First-principles data

We ran hybrid DFT (HSE06) on BaSrPdAg in #5 and found that its computed bandgap is 0.00 eV.

We ran DFT (r2SCAN) on the (11-20) surface of BaIrGaO6 in P312 (7.8 Å film) and found that its ionization energy is 5.96 eV.

When a neutral In-on-Sr antisite in Sr2In in I4/mmm (27-atom cell, In-rich) is calculated with PET-MAD-S 1.6 (machine-learned potential), the defect formation energy is -0.05 eV.

When a neutral F vacancy in Rb2CaNiF6 in Fm-3m (30-atom cell, from the pure elements) is calculated with DFT (r2SCAN), the defect formation energy is 5.87 eV.

We ran SevenNet-l3i5 (machine-learned potential) on a neutral Cᵢ center in PtAgCuAl₉ in #99 (supercell size: 48 atoms, reference: pure elements) and found that its defect formation energy is 0.85 eV.

We ran MS-B86bl on the (10-10) surface of Mg2Ge in P-62m (18.5 Å film) and found that its work function is 3.54 eV.

We ran DFT (r2SCAN) on CaNi₄AsP₂ in #123 and found that its density of states within about 0.4 eV of the Fermi energy is 0.616 states/eV per atom.

When Nb₂Sn₃Pb in #43 is calculated with DFT (r2SCAN), the bulk elastic modulus is 100 GPa.

We ran MS1 on SrPdP in I41md (remark: doubtful: it includes the strain energy of another functional's geometry) and found that its formation enthalpy is -0.98 eV/atom.

We ran PET-OMAD-S (machine-learned potential) on PdPtAg₇ in #174 and found that its isotropic shear modulus μ (Hill approximation) is 32.41 GPa, its isotropic Young's modulus in the Voigt–Reuss–Hill (VRH) scheme is 89.87 GPa, its maximum zone-centre vibrational frequency of the computational cell is 186.2 1/cm, its mixing enthalpy with respect to P6̄2m Pd₂Ag₇ and P6̄2m Pt₂Ag₇ is -0.220 meV/atom, its ν_VRH is 0.386 and its longitudinal wave speed cL in a polycrystal is 3.827 km/s.

When the (001) surface of Sc5TiIn6 in Immm (6.6 Å film) is calculated with MACE-MPA-0 (machine-learned potential), the surface energy σ is 0.97 J m⁻².

We ran hybrid DFT (HSE06) on Mn₃Re₃Cd₂Ge₄ in #65 and found that its formation enthalpy is 0.22 eV/atom.